bare TiN(100) vs. a-SiO₂, σ(OH) = 4.1 nm⁻², initial uptake of tricarbonyl(trimethylenemethane)ruthenium after the inhibitor pivalic acid (100 Pa; a full layer wherever it stays), precursor partial pressure 10 Pa by transition-state theory on rev-vdW-DF2//r2SCAN+rVV10 (no better than guessing on published processes) (remark: this method missed its lab check on sticking probabilities; first steps on ideal surfaces, not a film's selectivity; one patch of a glass that a learned potential made; the reference surface relaxed to a lower form; the slab has a lower form; this approach missed its lab check on selectivity; uptake on SiO2 may be too high; uptake on TiN(100) may be too low) → log10(rate on TiN(100) / rate on SiO₂) at 150 °C -51.6